At the r2SCAN+U level, Ce3PuO4Cl4 (P4mm) shows an electron density-of-states effective mass of 3.0 mₑ, an effective density of states in the conduction band at room temperature of 1.3e+20 per cm³, a CB1–CB2 separation within the CBM spin channel of 0.10 eV, an energy separation to the opposite-spin conduction band minimum of 1.10 eV, a hole mass of 25 mₑ and a hole density-of-states effective mass of 12 mₑ.
According to r2SCAN+rVV10, C11H17Br2N3Zn (P-1) has an energy separation between the two highest valence bands of 0.03 eV.
According to r2SCAN+U, RbCoOs2O8 (C2/m) has a modulus of the cobalt nuclear quadrupole coupling e²Qq/h of 95.3 MHz and a Co NQR frequency ν_NQR (highest line) of 20.0 MHz.
At the r2SCAN+rVV10 level, Ag2MgAsSe4 (I-4) (remark: elastically unstable) shows a single-crystal elastic constant C11 of 64.1 GPa, a single-crystal elastic constant C12 of 50.8 GPa, a single-crystal elastic constant C13 of 45.0 GPa, a single-crystal elastic constant C33 of 49.5 GPa, a single-crystal elastic constant C44 of 10.9 GPa and a single-crystal elastic constant C66 of -1.0 GPa.
At the r2SCAN+rVV10 level, FrLi2I3 (P-4m2, No. 115) shows a theoretical smallest direct gap of 4.48 eV, a theoretical E_g (with SOC) of 4.18 eV and a theoretical min. direct gap (incl. SOC) of 4.18 eV.
At the r2SCAN+rVV10 level, C7H11NO5 (P-1, No. 2) shows an energy separation between the two highest valence bands of 0.28 eV.
According to r2SCAN, Cr3S4-type FeTi2S4 (C2/m, No. 12) has a ρλ along the worst axis of 53.8 ×10⁻¹⁶ Ω m² and a current spin polarisation P of -41 %.
According to r2SCAN, Ca2MgIn9 (P4/mmm) has a B_0 of 42 GPa.
According to r2SCAN+U, Rb2BaPu3O12 (P-1) has a net spin magnetic moment including spin–orbit interaction of 1.88 μB per formula unit.
At the r2SCAN+U level, Ba2TaWO6 (Fm-3m) shows a modulus of the oxygen nuclear quadrupole coupling e²Qq/h of 2.19 MHz and an O NQR frequency ν_NQR (highest line) of 0.655 MHz.
At the r2SCAN level, Sc2Pt4AlSn (Amm2) shows an imaginary dielectric function ε_2 (interband only) at 0.5 eV of 32, an imaginary dielectric function ε_2 (interband only) at 0.75 eV of 22, an imaginary dielectric function ε_2 (interband only) at 1 eV of 26, an imaginary dielectric function ε_2 (interband only) at 1.25 eV of 27, an imaginary dielectric function ε_2 (interband only) at 1.5 eV of 25 and an imaginary dielectric function ε_2 (interband only) at 2 eV of 21.
According to r2SCAN, Na2ZnS2 (P2_1/c, No. 14) has an effective mass of electrons of 0.28 mₑ.